rev-vdW-DF2 run on CH₃CHCHC(ads) → CH₂CHCHC(ads) + H(ads) on the Ru(0001) surface finished: C-H bond length in the transition state (breaking bond) = 1.38 Å, rigid-slab imaginary frequency at the first-order saddle point, given as a positive number = 577 cm-1, Bader charge on the adsorbate in the transition state (net) = -0.62 e, zero-point energy correction to the forward activation energy = -0.12 eV